First-principles data

r2SCAN predicts that In on Ga's site at the perfect screw dislocation in gallium(III) phosphide (GaP) (space group No. 216) (Burgers vector 1/2⟨110⟩, line along ⟨110⟩, core structure: glide set, reconstructed with a double period, one defect per 15.4 Å of line) has a distance from In to its nearest atom (at the core, charge 0) of 2.52 Å, a Löwdin charge of In (at the core, charge 0) of 0.34 e, a distance of its best site from the core's centre (charge 0) of 2.6 Å and an excess Voronoi volume of its best site in the clean core (charge 0) of 6.1 %.
r2SCAN gives In on Ge's site at the perfect screw dislocation in germanium (Ge) (space group No. 227) (Burgers vector 1/2⟨110⟩, line along ⟨110⟩, core structure: glide set, reconstructed with a double period, one defect per 16.1 Å of line) a distance from In to its nearest atom (at the core, charge -1) of 2.56 Å, a Löwdin charge of In (at the core, charge -1) of 0.08 e, a distance of its best site from the core's centre (charge -1) of 1.0 Å and an excess Voronoi volume of its best site in the clean core (charge -1) of 5.5 %.